First-principles data

Compound; Symmetry; Functional; Result
Rb2InCrBr6 (rubidium indium chromium bromide); Fm-3m, cubic; r2SCAN+U+rVV10; "energy above hull 53 meV/atom; density 4.17 g/cm³"
VZnSF5; P-1, triclinic; HSE; calculated least direct gap 1.76 eV